Calculations on LiScZn$_2$Si$_2$ [P$\bar{3}$m1, trigonal] with r²SCAN yield a computed bandgap of 0.00 eV.

With r²SCAN+rVV10, we obtain for CsScBr$_3$ [P6$_3$/mmc, hexagonal] an atomic volume of 31.8 Å³/atom.

Calculations on Li2ZnO2 [P42/nmc] with HSE06 yield a computed bandgap of 4.25 eV.

Calculations on Ho$_2$AlSn$_2$ [P4/mbm, tetragonal] with a learned potential, Reuss's bound at 300 K, on a structure that the potential relaxed and DFT didn't yield a K$_R$ (300 K, MLIP) of 64.3 GPa.

Calculations on Ba$_3$Sc$_2$WO$_9$ [P$\bar{3}$m1, trigonal] (gap: G0W0) with the Bethe-Salpeter equation (on r²SCAN's bands) yield a BSE binding energy of the lowest singlet exciton of 0.604 eV, an energy of the first bright exciton relative to the lowest singlet exciton of 456 meV, an energy spacing from the lowest singlet exciton (S$_1$) to the first nondark one of 175 meV, a first bright exciton's total oscillator strength of 0.21 per nm³, an oscillator strength of the first bright exciton along its strongest polarization direction of 0.6 per nm³ and a singlet–triplet energy gap ΔE$_{ST}$ of 291.6 meV.

Calculations on Ni3B [Pnma] with r²SCAN yield a v$_F$ (rms) of 2.56 10⁵ m/s.

Calculations on PZT 50/50 [I4mm, tetragonal] with HSE06 yield a heat of formation of -2.44 eV atom⁻¹.

With r²SCAN, we obtain for TlScTe2 [P63/mmc] an atomic volume of 32.3 Å³/atom.